Ta3W2Mo2(0 0 1) surface (No. 2) (11.9 Å thin film) was studied in rev-vdW-DF2, where its electron work function equals 4.60 eV. Within DFT-r2SCAN, vanadium substituting for Hf in a sheet of Hf3S4Se2 (1 in every 12 substituted) is found to have an electron affinity of 5.87 eV. Within HSE03, PdPtNi4B2 (Pm) is found to have a theoretical electronic band gap of 0.00 eV. Within DFT-PBEsol, BaNiCu2 (R-3m) (remark: without LO-TO splitting) is found to have a top zone-centre optical mode of 244 cm^-1. I substituting for Te (ITe) in CdZn3S2Te2 (No. 115) (1 in every 8 substituted) was studied in r²SCAN+SOC, where its theoretical largest gap near E_F equals 1.036 eV and its theoretical ε(lowest unoccupied) − ε(highest occupied) equals 0.000 eV. Cd2SPo (No. 122) was studied in DFT-r2SCAN, where its volume per atom equals 31.2 A^3/atom. Within PET-MAD-S 1.6 (machine-learned potential), CsKZn2SbP (No. 12) is found to have a v_t (polycrystal) of 2.347 km s⁻¹ and a Debye temperature (elastic) of 249.4 K. Ca3SnO (No. 123) was studied in DFT-r2SCAN, where its ΔH_f equals -1.81 eV/atom. Within DFT-PBEsol, Sc2Ni2BiSb (R3m) is found to have a ΔH_f of -0.82 eV/atom. Within DFT (LDA), As substituting for Si (3-fold site) in Hf3Ni2Si4 (C2/m) (1 in 12) is found to have a mean density of states in a window of roughly ±0.4 eV centred on E_F of 0.391 states/eV per atom. CaZnPH(11-20) surface (No. 186) (7.9 Å thin film) was studied in r²SCAN+rVV10, where its ionisation energy equals 4.31 eV. The (101) surface of rutile VO2 (P42/mnm) (9.5 Å film) was studied in DFT-HSE06 (remark: doubtful: the cells may be in different spin or electronic states, so their differences needn't come from the stated change), where its electron affinity equals 5.01 eV. MgYNiCu (No. 216) was studied in DFT-PBEsol (remark: without LO-TO splitting), where its top zone-centre optical mode equals 250 cm^-1. A 2D sheet of Pt3TeS4Se was studied in TASK (remark: doubtful), where its ionisation energy equals 5.54 eV. Within WC, Mg6InAl (No. 123) (remark: doubtful: it includes the strain energy of another functional's geometry) is found to have a ΔH_f of -0.05 eV/atom. Within DFT-HSE06, KClF2 (No. 166) is found to have an effective mass of electrons of 1.07 m_0.